Calculated properties

| Formula | System | Functional | Remark | Result |
|---|---|---|---|---|
| Zr on one top-plane N site of the N-terminated ε-TaN(10-11) surface | Zr relaxes off the site | r²SCAN+rVV10 on rescaled rev-vdW-DF2 geometries | the same calculation in rev-vdW-DF2 missed its lab check on pure metals | Zr-for-N substitution energy vs. solid Zr (Zr source) and NH3(g) less 3/2 H2 (N sink) 2.68 eV |
| single Ni-for-Ru substitution in the uppermost atomic plane of Ru(10-11) | - | BEEF-vdW on rescaled rev-vdW-DF2 geometries | the same calculation in rev-vdW-DF2 missed its lab check on pure metals | substitution energy E_sub (Ni from FM bulk Ni, Ru to bulk Ru) -0.25 eV; segregation energy E_seg with respect to the same type of site at a depth of 4.4 Å (negative if this site is favoured) -0.62 eV |
| W-site P in amorphous W2C | mean over sites | r2SCAN | not checked against measurements; a learned potential made the glass | E_f of the substitutional defect relative to bulk P and bulk W 0.61 eV |
| Ir in place of one Ta atom 4.0 Å below the Al-terminated Al3Ta(110) surface | - | r²SCAN+rVV10 on rescaled rev-vdW-DF2 geometries | the same calculation in rev-vdW-DF2 missed its lab check on pure metals | Ir_Ta defect formation energy with chemical potentials from solid Ir and solid Ta -0.04 eV |
| Pt on Ru's site in amorphous Ru72B28 | mean over sites | PBEsol on r²SCAN geometries | not checked against measurements; a learned potential made the glass | E_f of the substitutional defect relative to bulk Pt and bulk Ru 0.01 eV |
| Ag substituting for one Ti atom at a depth of 2.2 Å in Ti(0001) | - | rev-vdW-DF2 | this method missed its lab check on pure metals; magnetic, but relaxed without spin | Ag_Ti defect formation energy with chemical potentials from solid Ag and solid Ti 0.47 eV; segregation energy E_seg with respect to the same type of site at a depth of 4.5 Å (negative if this site is favoured) 0.36 eV |
| Zr on Ru's site in amorphous Ru70Ta30 | mean over sites | RPBE on r²SCAN geometries | not checked against measurements; a learned potential made the glass | E_f of the substitutional defect relative to bulk Zr and bulk Ru 0.08 eV |
| Mg in place of one Si atom 2.7 Å below the Si-terminated hexagonal MoSi2(10-11) surface | - | rev-vdW-DF2 | this method missed its lab check on pure metals | Mg_Si defect formation energy with chemical potentials from solid Mg and solid Si 1.14 eV; segregation energy E_seg with respect to the same type of site at a depth of 4.5 Å (negative if this site is favoured) -0.12 eV |
| one Ni atom filling a single Si vacancy 2.6 Å beneath the Si/Ti-terminated (0001) facet of Ti5Si3 | - | BEEF-vdW on rescaled rev-vdW-DF2 geometries | the same calculation in rev-vdW-DF2 missed its lab check on pure metals | substitution energy E_sub (Ni from FM bulk Ni, Si to bulk Si) 1.33 eV; segregation energy E_seg with respect to the same type of site at a depth of 5.1 Å (negative if this site is favoured) -0.30 eV |
| H_Mo defect 0.6 Å beneath the Si-terminated (110) surface of Mo3Si | H sits at the side of the vacancy, whose formation is included | r²SCAN+rVV10 on rescaled rev-vdW-DF2 geometries | the same calculation in rev-vdW-DF2 missed its lab check on pure metals | E_f(H_Mo) with μ_H = ½ E(H2, g) and μ_Mo from bulk Mo 1.71 eV; segregation energy E_seg with respect to the same type of site at a depth of 4.1 Å (negative if this site is favoured) -0.53 eV |
| substitutional Sc on one Si site 5.6 Å below the Si-terminated ZrSi2(021) surface | axes c < a < b, Sc relaxes off the site | BEEF-vdW on rescaled rev-vdW-DF2 geometries | the same calculation in rev-vdW-DF2 missed its lab check on pure metals | Sc_Si defect formation energy with chemical potentials from solid Sc and solid Si 1.21 eV |
| Sc in place of one Si atom 3.0 Å below the Co/Si-terminated CoSi(100) surface | - | BEEF-vdW on rescaled rev-vdW-DF2 geometries | the same calculation in rev-vdW-DF2 missed its lab check on pure metals; the clean slab may be magnetic | Sc_Si defect formation energy with chemical potentials from solid Sc and solid Si 0.77 eV |